First-principles data

When Sr4TaVO8 [Cmmm] is calculated with r2SCAN+U, the formation energy relative to the convex hull is 0.0 meV per atom, the theoretical density is 5.98 g cm⁻³ and the formation energy with SOC is -3.202 eV per atom.
When xenotime yttrium phosphate is calculated with DFT (r2SCAN), the mean onsite force constant of the yttrium atoms is 252 N/m, the mean onsite force constant of the phosphorus atoms is 1010 N/m and the mean onsite force constant of the oxygen atoms is 341 N/m.
We ran DFT (r2SCAN) on MgZn2P2 [P-3m1] (300 K) and found that its κL along a is 3.8 W/mK, its b-axis lattice thermal conductivity is 3.8 W/mK and its lattice part of the thermal conductivity along c is 2.6 W/mK.
We ran DFT (r2SCAN) on ordered Mg0.25Zn0.75Se [P-43m] and found that its slope of the VB edge energy vs. temperature at T = 300 K in a fixed cell is 0.23 meV/K, its zero-point shift ΔE_VBM without lattice expansion is 48 meV and its fixed-lattice ΔE_VBM(300 K) is 95 meV.
When MgScMoO4 [Imma] (300 K) is calculated with r2SCAN+U, the phonon frequency at 50% of cumulative κ_lat (grain size 100 nm) is 107 cm-1 and the phonon frequency at 90% of cumulative κ_lat (grain size 100 nm) is 278 cm-1.
When electrons in RhAsTe [P213] is calculated with HSE06 with spin–orbit coupling, the Seebeck coefficient S at T = 900 K and doping concentration 1e+18 cm⁻³ is -65 μV K⁻¹, the Seebeck coefficient S at T = 900 K and doping concentration 1e+19 cm⁻³ is -560 μV K⁻¹, the Seebeck coefficient S at T = 900 K and doping concentration 1e+20 cm⁻³ is -386 μV K⁻¹ and the Seebeck coefficient S at T = 900 K and doping concentration 1e+21 cm⁻³ is -192 μV K⁻¹.
We ran HSE06 with spin–orbit coupling on mobile holes (h⁺) in K2NaAlP2 [Ibam] and found that its Seebeck coefficient S at T = 900 K and doping concentration 1e+18 cm⁻³ is 750 μV K⁻¹, its Seebeck coefficient S at T = 900 K and doping concentration 1e+19 cm⁻³ is 552 μV K⁻¹, its Seebeck coefficient S at T = 900 K and doping concentration 1e+20 cm⁻³ is 354 μV K⁻¹ and its Seebeck coefficient S at T = 900 K and doping concentration 1e+21 cm⁻³ is 167 μV K⁻¹.
We ran HSE06 with spin–orbit coupling on electron transport in Ca3Ga2Ge4O14 (calcium gallogermanate) [C2] and found that its Seebeck coefficient S at T = 600 K and doping concentration 1e+18 cm⁻³ is -461 μV K⁻¹, its Seebeck coefficient S at T = 600 K and doping concentration 1e+19 cm⁻³ is -267 μV K⁻¹ and its Seebeck coefficient S at T = 600 K and doping concentration 1e+20 cm⁻³ is -102 μV K⁻¹.
We ran HSE06 with spin–orbit coupling on mobile holes (h⁺) in Ca2GaNbO6 [C2/m] and found that its Seebeck coefficient S at T = 900 K and doping concentration 1e+18 cm⁻³ is 805 μV K⁻¹, its Seebeck coefficient S at T = 900 K and doping concentration 1e+19 cm⁻³ is 607 μV K⁻¹, its Seebeck coefficient S at T = 900 K and doping concentration 1e+20 cm⁻³ is 410 μV K⁻¹ and its Seebeck coefficient S at T = 900 K and doping concentration 1e+21 cm⁻³ is 227 μV K⁻¹.
We ran DFT (r2SCAN) on Cd2P3I [C2/c] (600 K) and found that its heat-carrier mean free path (median) is 21 nm, its median group speed of heat-conducting phonon modes is 1.9 km/s and its median phonon lifetime (heat-carrying modes) is 11 ps.
When Mg3Si2O5(OH)4 [P31m] is calculated with r2SCAN+rVV10 and r2SCAN, the Froehlich coupling parameter of the electron polaron is 1.95, the binding energy of the electron polaron is 182 meV, the electron polaron effective mass is 0.75 mₑ, the hole Fröhlich coupling constant is 5.84 and the mean energy of the longitudinal polar phonons is 91 meV.
We ran r2SCAN+U on FeRuO4 [I41md] (600 K) and found that its heat-carrier mean free path (median) is 23 nm, its median group speed of heat-conducting phonon modes is 3.8 km/s and its median phonon lifetime (heat-carrying modes) is 5.2 ps.
We ran r2SCAN+U on Rb2NaVOF5 [I4mm] (300 K) and found that its κL along a is 2.0 W/mK, its b-axis lattice thermal conductivity is 2.0 W/mK and its lattice part of the thermal conductivity along c is 1.9 W/mK.
We ran HSE06 with spin–orbit coupling on electrons in Rb2PaF7 [C2/c] (remark: The electrons are so heavy that they may hop rather than move in bands, which the calculation assumes) and found that its Seebeck coefficient S at T = 300 K and doping concentration 1e+18 cm⁻³ is -832 μV K⁻¹, its Seebeck coefficient S at T = 300 K and doping concentration 1e+19 cm⁻³ is -633 μV K⁻¹, its Seebeck coefficient S at T = 300 K and doping concentration 1e+20 cm⁻³ is -434 μV K⁻¹ and its Seebeck coefficient S at T = 300 K and doping concentration 1e+21 cm⁻³ is -233 μV K⁻¹.
We ran r2SCAN+rVV10 on BaLa2Se4 [I-42d] and found that its root mean square atomic displacement (Ba, ∥ c, 298 K) is 0.092 Å, its root-mean-square displacement of barium perpendicular to the c axis at 298 K is 0.091 Å, its root mean square atomic displacement (La, ∥ c, 298 K) is 0.086 Å, its root-mean-square displacement of lanthanum perpendicular to the c axis at 298 K is 0.095 Å, its root mean square atomic displacement (Se, ∥ c, 298 K) is 0.093 Å and its root-mean-square displacement of selenium perpendicular to the c axis at 298 K is 0.096 Å.
When Ba3ZrSn2O9 [P-3m1] (600 K) is calculated with DFT (r2SCAN), the lattice heat conductivity is 3.6 W/mK, the isotopically pure lattice thermal conductivity is 3.7 W/mK, the lattice thermal conductivity at a grain size of 100 nm is 3.0 W/mK, the phonon thermal diffusivity is 1.3 mm²/s, the volumetric specific heat at constant volume is 2.73 MJ/(m³ K) and the heat-capacity-weighted anharmonic linewidth-to-frequency ratio in percent is 4.7.
We ran DFT (r2SCAN) on Rh2O3(II)-type alumina and found that its mean onsite force constant of the aluminum atoms is 323 N/m and its mean onsite force constant of the oxygen atoms is 301 N/m.
When CuCoGaO4 [Imma] is calculated with r2SCAN+U, the single-axis rms displacement u_rms (Cu, 298 K) is 0.060 Å, the single-axis rms displacement u_rms (Co, 298 K) is 0.068 Å, the single-axis rms displacement u_rms (Ga, 298 K) is 0.063 Å and the single-axis rms displacement u_rms (O, 298 K) is 0.070 Å.
When mobile holes (h⁺) in AgAl5Te8 [P-42m] is calculated with HSE06 with spin–orbit coupling, the Seebeck coefficient S at T = 300 K and doping concentration 1e+18 cm⁻³ is 620 μV K⁻¹, the Seebeck coefficient S at T = 300 K and doping concentration 1e+19 cm⁻³ is 422 μV K⁻¹, the Seebeck coefficient S at T = 300 K and doping concentration 1e+20 cm⁻³ is 227 μV K⁻¹ and the Seebeck coefficient S at T = 300 K and doping concentration 1e+21 cm⁻³ is 66 μV K⁻¹.
When Ca3Mg2Cu2As4 [P-3m1] (600 K) is calculated with DFT (r2SCAN), the phonon frequency at 50% of cumulative κ_lat (grain size 100 nm) is 75 cm-1 and the phonon frequency at 90% of cumulative κ_lat (grain size 100 nm) is 140 cm-1.
When electron transport in Sr2Zn(OH)6 (strontium hexahydroxozincate) [P21/c] is calculated with HSE06 with spin–orbit coupling, the Seebeck coefficient S at T = 900 K and doping concentration 1e+18 cm⁻³ is -521 μV K⁻¹, the Seebeck coefficient S at T = 900 K and doping concentration 1e+19 cm⁻³ is -324 μV K⁻¹ and the Seebeck coefficient S at T = 900 K and doping concentration 1e+20 cm⁻³ is -145 μV K⁻¹.
When TlPO4 (thallium(III) phosphate) [Cmcm] is calculated with DFT (r2SCAN), the formation energy relative to the convex hull is 0.0 meV per atom, the cohesive energy (E_coh) is 4.57 eV per atom, the theoretical density is 6.31 g cm⁻³ and the formation energy with SOC is -1.744 eV per atom.
We ran DFT (r2SCAN) on Cs2NaCo(CN)6 (cesium sodium hexacyanocobaltate(III)) [P21/c] and found that its high-frequency edge of the phonon DOS is 2216 cm-1, its mean phonon frequency is 501 cm-1, its θD (from mean phonon frequency) is 962 K, its largest frequency gap in the phonon band structure is 1588 cm-1, its energy of zero-point lattice vibrations is 93.3 meV per atom and its cV(298 K) is 0.584 kJ/(kg K).
When Hf2ZrN [Cmmm] is calculated with DFT (r2SCAN), the resistivity temperature coefficient α at 300 K is 0.39 % per K, the electrical resistivity at 77 K is 3.3 μΩ-cm, the 300 K resistivity of a 8 nm line along the most conductive of the three axes is 37 μΩ-cm, the 300 K current-weighted mean free path of conduction electrons is 8.0 nm, the Drude lifetime τD at T = 300 K is 14 fs and the electronic heat conductivity λe at 300 K by the Wiedemann–Franz–Lorenz law is 30 W/mK.